Simulation summary

| compound | space group | method | result |
|---|---|---|---|
| TlCr4VS8 | Cm | r2SCAN meta-GGA | mean spins with what they induce (V) 2 μB |
| Y3ZrCu4 | P4/mmm, No. 123 | r2SCAN meta-GGA | mean spins with what they induce (Zr) 0.34 μB |
| tetragonal spinel MgMn2O4 | - | r2SCAN meta-GGA | mean spins with what they induce (Mn) 3.94 μB |
| PrVGe3 | P63/mmc | r2SCAN meta-GGA | mean spins with what they induce (V) 1.52 μB |